Calculated properties

Mg$_5$Ag$_6$Ga (space group Immm) / PBEsol (remark: without LO-TO splitting) / highest optical phonon frequency at Γ: 259 cm-1
Xe (space group P63/mmc) / PET-OMat-S+D3(BJ) (machine-learned potential) (remark: without LO-TO splitting) / highest optical phonon frequency at Γ: 34 cm-1
Cs$_2$Zn$_2$BiP (space group P$\bar{6}$m2) / PBEsol (remark: without LO-TO splitting) / highest optical phonon frequency at Γ: 220 cm-1
Sr2NiCuP2 (space group P-6m2) / HSE06 (remark: without LO-TO splitting) / highest optical phonon frequency at Γ: 288 cm-1
W$_5$Al$_2$C$_3$ (space group R$\bar{3}$m) / SevenNet-l3i5 (machine-learned potential) (remark: without LO-TO splitting) / highest optical phonon frequency at Γ: 500 cm-1
C22H19NOSe (space group P1), at 1 GPa / MACE-MPA-0+D3(BJ) (machine-learned potential) (remark: without LO-TO splitting) / highest optical phonon frequency at Γ: 3173 cm-1
Ag$_4$Ba$_2$SrCaBi$_4$ (space group C2/m) / SevenNet-0 (machine-learned potential) (remark: without LO-TO splitting) / highest optical phonon frequency at Γ: 121 cm-1
Co$_3$Ni$_2$Si$_5$ (space group P4/mmm) / HSE06 (remark: without LO-TO splitting) / highest optical phonon frequency at Γ: 441 cm-1